DFT results

With r²SCAN, we obtain for Hf3Ge2P (Immm) a CIE L* of 74, a redness (a*) of 0.00, a CIE b* of -3 and a chroma C* of 3.